Q: What does GGA-PBEsol give for the band of the Ru-O stretch of O bonded to Ru (one mode per cell) at the reacting site after the step RuO4 → RuO3* + O* on clean Ru(0001) surface (cell covering 1.0 square nanometres) (remark: the product may have lower forms)?
A: The average bond length for the stretching mode is 1.673 Å.

Task: estimate the r²SCAN+rVV10 result for the reaction N-SiH2(NHtBu)* + H → N-SiH(NHtBu)* + H2 (hydrogen abstraction by a radical; following N-H* + SiH2(NHtBu)2 → N-SiH2(NHtBu)* + tBuNH2; the grafted Si is bonded to one NH of the surface) on (0001) surface of β-Si3N4 covered with NH2 (6.0 nm⁻²) and NH (6.0 nm⁻²) (calculated in a cell of 1.50 square nanometers) (remark: so low a frequency is only rough).
Answer: lower bound on the magnitude of the TS imaginary frequency 179 cm-1

Task: estimate the r²SCAN+rVV10 + transition-state theory with a kT/h prefactor result for an O vacancy in the interface region of SiO2 on Si(001), model 3 (5.7 Å into the amorphous SiO2 from interface 1, total charge 0, reaction: Si-Si + NH3 → Si-NH2 + H-Si) (remark: one path at one site in one model; an end point may not be fully relaxed; may include a change elsewhere in the stack; more than one step, with one saddle converged; not checked against measurements).
Answer: log10(k_reverse [s⁻¹]) at 125 °C, incl. ZPE -15.8 and log10(k_reverse [s⁻¹]) at 400 °C, incl. ZPE -3.9

Q: What does HSE give for Al_Si–F_O in sinoite (disilicon dinitride oxide) (global-minimum configuration found for each charge state) (remark: the pair may not be bound; not checked against measurements)?
A: The charge-state -2 relaxation volume, Fermi level pinned to the valence band edge is 7.3 Å3, the relaxation volume at charge -2, Fermi level at the bottom of the conduction band is -11.2 Å3, the biaxial strain coefficient of the formation energy ((001) plane, tensile strain positive) in charge state -2, Fermi energy at the valence-band maximum is -68 meV/% and the dE^f/dε under [100] uniaxial tension, charge state -2, EF = EV is -26 meV/%.

Q: What does PBE0-D3(BJ)/SMD//B3LYP-D4 give for the aqueous oxidation of the Si-Ge bond of Si(GeH3)3-GeH3 (a cluster model of SiGe) by H2O2 with F⁻ (3 further explicit waters, etchant at 1 mol/L, its parts already together, multistep oxidation) (remark: this method missed its lab check)?
A: The Gibbs free energy of association of the separated reactants into the reactant complex at 25 °C is 22.1 kJ mol⁻¹, the Gibbs activation energy ΔG‡ of TS1 measured from the separate reactants (2 H transfers with formation of the Si-O bond, 25 °C) is 88.3 kJ mol⁻¹, the Gibbs free energy of the intermediate (adduct) relative to the separated reactants at 25 °C is 80.6 kJ mol⁻¹, the G_rel of TS2 (Ge–O formation, Si–Ge and O–O scission, H-transfer, 25 °C, zero at isolated reactants) is 107.6 kJ mol⁻¹ and the Gibbs energy ΔG of the post-reactive complex relative to the reactants at infinite separation (25 °C) is -364.7 kJ mol⁻¹.

Task: estimate the r²SCAN-D4//ωB97X-D3(BJ) result for the gas-phase conversion of SiH2IOH to SiH2(OH)2 via protonolysis by H2O with release of HI (remark: the same calculation in ωB97M-V missed its lab check on activation energies).
Answer: ΔH‡(298 K) relative to separated reactants on the singlet surface 37.5 kJ mol⁻¹

Q: What does PBEsol ΔSCF on r²SCAN geometries give for S_O–Sn_Hf in monoclinic hafnium oxide (charge +2, on the O site with 3 Hf at 2.04 to 2.14 Å, atom: S with 1 O at 1.72 Å and 4 Hf at 2.48 to 3.30 Å, part of the defect) (remark: such values missed their lab check, which had only other elements)?
A: The S 2p XPS chemical shift vs. S on the O site (q = 0) is 2.90 eV.

Q: What does LAK on r²SCAN geometries give for a Zn atom (bonded to 4 O; 3.47 Å from the defect) (the lower in coupling of 2 such) at an O vacancy holding one H (charge -1; as H on metal; the missing O was bonded to 2 Ga and 1 Zn; nearest metals Ga at 1.2 Å, Ga at 1.8 Å, Zn at 2.1 Å, Ga at 3.4 Å and Ga at 3.7 Å) in amorphous Ga-Zn-O with Ga:Zn = 1:1 (remark: such values missed their lab check; a learned potential made the glass; metals trap two of the electrons; the sign means little, as η is near 1)?
A: The ⁶⁷Zn quadrupolar coupling constant C_Q is 19.3 MHz.

Task: estimate the optB88-vdW//rev-vdW-DF2 result for SiH2I2(ads) → SiHI2(ads) + H(ads) on WSi2(112) (tetragonal, Si termination, Cl precoverage 8.0 nm⁻²) (1.24 nm² of surface per periodic cell) (remark: the same calculation in rev-vdW-DF2 missed its lab check on clean surfaces' barriers; the surface itself rearranges; the layer rearranges into a lower form than its reference; the layer has a lower arrangement that the search missed; counts from the reactant's rearranged layer; the top may be too high, as its layer is in a higher form than the reactant's; may include a further rebuilding of the surface; no saddle was found on the path).
Answer: barrier along the proposed path, relative to the adsorbed reactant 1.38 eV and maximum of the proposed path's energy profile (separately adsorbed products set to zero) 0.56 eV

Q: What does HSE06 on r²SCAN+rVV10 geometries give for a free-standing (011) film of 8 cation layers cut from polar orthorhombic (Pca21) Hf0.5Zr0.5O2 (polar axis c, Hf and Zr in alternate planes, at -3% biaxial strain, bare) (remark: not checked against measurements; includes the effect of the field from its faces' net charge; it may have no barrier to the lower form; only metastable)?
A: The surface excess energy per unit area, averaged over both sides and referenced to the equally strained crystal is 1.949 J/m^2 and the relative energy (unstrained monoclinic P21/c bulk taken as zero) is 677.7 meV per cation.

Q: What does r²SCAN on HSE06 geometries give for C_N–C_N in wurtzite aluminum nitride [P6_3mc] (charge +1, spin 1/2, about Cs symmetry, nucleus: Al with 3 N at 1.89 Å and 2 C at 1.94 to 2.30 Å, 1.94 Å from the atom with the most spin) (remark: this charge is never the stable one; the isotropic part lacks core polarization)?
A: The ²⁷Al Fermi contact coupling A_iso is -9.62 MHz and the ²⁷Al anisotropic hyperfine constant b (A∥ = a + 2b) is -0.60 MHz.

Q: What does r²SCAN+rVV10 give for rock salt GaN with Mg on 8.33% of the cation sites and Ge on 8.33% of the cation sites (stress-free, one quasi-random Ga40Mg4Ge4N48 cell)?
A: The average effective coordination number of N is 5.9 and the mean bond length around N is 2.102 Å.

Task: estimate the r²SCAN result for an O atom (bonded to 1 Ga and 2 Zn; 3.01 Å from the defect) at interstitial H (charge -1; as H on metal; nearest metals Zn at 1.7 Å, Ga at 1.8 Å, Zn at 2.2 Å, Zn at 3.0 Å and Zn at 3.1 Å) in amorphous Ga-Zn oxide (Ga:Zn = 1:5) (remark: such values missed their lab check; a learned potential made the glass; usually not the lowest form at this charge; the sign means little, as η is near 1).
Answer: ¹⁷O C_Q 3.15 MHz and electric-field-gradient (EFG) asymmetry η 0.91

Q: What does r²SCAN give for N_O–V_Y in cubic yttrium oxide [Ia-3] (charge +4, C1 symmetry, atom: the defect's N, with 3 O and 2 Y as neighbours)?
A: The largest principal self-force constant with all other atoms frozen is 78.4 eV/Å², the on-site force constant along the intermediate principal axis (all other atoms fixed) is 69.7 eV/Å² and the lowest eigenvalue of the single-atom Hessian (all other atoms frozen) is 23.8 eV/Å².

Q: What does r²SCAN+rVV10 give for the etch reaction SrF2(s) + 2 NH3(g) → Sr(NH2)2(g) + 2 HF(g) of bulk SrF2 [Fm-3m]?
A: The energy of the overall reaction per atom removed is 8.02 eV.

Q: What does LAK on r²SCAN geometries give for a Ga atom (with a share of the trapped electrons; neighbours O at 1.87, 1.99, 2.02 and 2.02 Å; nearest metal In at 2.96 Å; 1.79 Å from the defect) at an O vacancy (charge 0; the missing O was bonded to 3 In and 1 Ga; nearest metals Ga at 1.8 Å, In at 2.0 Å, In at 2.0 Å, In at 2.8 Å and In at 3.6 Å) in amorphous In-Ga-O with In:Ga = 1:2 (remark: such values missed their lab check; a learned potential made the glass; the sign means little, as η is near 1)?
A: The C_Q(⁷¹Ga) is -8.9 MHz and the electric-field-gradient (EFG) asymmetry η is 0.90.

Task: estimate the r²SCAN result for Na_In in bixbyite indium oxide [Ia-3] (charge 0, C2 symmetry, local vibrational mode: the only one, mainly a stretch of O-O) (remark: its lab check passed, but had no case like this).
Answer: ν_harm 807 cm-1, harmonic wavenumber after ¹⁶O → ¹⁸O isotopic substitution of the defect's oxygen 784 cm-1 and harmonic wavenumber ν̃ with oxygen-18 substituted for one oxygen-16 atom at a distance of 1.51 Å from the defect's oxygen 784 cm-1

Task: estimate the r²SCAN result for Ir on Ta's site in Ta3N5 [Cmcm] (on the 8f site with 6 N neighbours at a mean 2.09 Å).
Answer: iridium Bader net charge at a total defect charge of +6 1.51 e, iridium Bader net charge at a total defect charge of +5 1.42 e, iridium Bader net charge at a total defect charge of +4 1.31 e, iridium Bader net charge at a total defect charge of +3 1.17 e, iridium Bader net charge at a total defect charge of -1 1.38 e and iridium Bader net charge at a total defect charge of -2 1.17 e

Task: estimate the r²SCAN on r²SCAN+rVV10 geometries result for an S atom (in SH; bonded to H, and to 3 La of the surface) of reacted H2S (split into SH (on La) and H (on O)) on bare (0001)-oriented slab of hexagonal La2O3 (areal coverage of 0.83 per square nanometer) (remark: other products may be lower).
Answer: atoms-in-molecules (AIM) charge on S in the ground state -0.70 e

Q: What does r²SCAN give for N_C–Si_C in 4H-silicon carbide [P6_3mc] (4H polytype, charge state +1, at the C site with 4 Si neighbors at 1.89 Å and the C site with 4 Si neighbors at 1.88–1.90 Å) (remark: such values missed their lab check)?
A: The initial-state C 1s BE shift vs. the perfect crystal (avg. of 2 atoms, 3.4 Å from defect center) is 0.53 eV, the initial-state C 1s BE shift vs. pristine bulk (one atom, 3.8 Å from defect center) is 0.60 eV, the initial-state C 1s BE shift vs. the perfect crystal (avg. of 2 atoms, 4.0 Å from defect center) is 0.48 eV and the initial-state C 1s BE shift vs. the perfect crystal (avg. of 2 atoms, 4.4 Å from defect center) is 0.46 eV.

Q: What does detailed balance with unit sticking on rev-vdW-DF2 give for N2 on the (100) surface of iridium (remark: this method missed its lab check on binding energies)?
A: The log10 k_des(200 °C) in s⁻¹ is 8.4, the log10 k_des(300 °C) in s⁻¹ is 9.6 and the log10 k_des(400 °C) in s⁻¹ is 10.4.

Q: What does HSE give for an O vacancy holding one H in amorphous In-Si oxide (In:Si = 14:1) (no. of sampled sites that can trap electrons: 9, Fermi level position: CBM) (remark: a learned potential made the glass; not checked against measurements)?
A: The percentage of sites whose stable charge state is +1 is 100 %.

Task: estimate the r²SCAN on r²SCAN+rVV10 geometries result for the reaction P=O + H2 → P(H)-OH of one molecule with one P=O bond in phosphosilicate glass with one P to eight Si (modelled as Si32P4O74) (at one 1.45 Å bond picked as typical, with the attacked P bonded to O at 1.45, O at 1.55, O at 1.58 and O at 1.58 Å, and the double bond's O to 1 P) (remark: barely checked against measurements; the glass is a bond-switching model; probably about 0.2 eV too low, to judge by coupled cluster on molecules).
Answer: barrier height ΔE‡ relative to the infinitely separated molecule and glass 2.29 eV and energy barrier relative to the most stable pre-reaction complex at the bond 2.33 eV

Task: estimate the binary-encounter-Bethe (BEB) theory on G0W0 levels//ωB97X-D3(BJ) result for gaseous InCl(NMe2)2 (name: chlorobis(dimethylamido)indium) (remark: this method missed its lab check).
Answer: maximum total electron-impact ionization cross section 25.0 Å²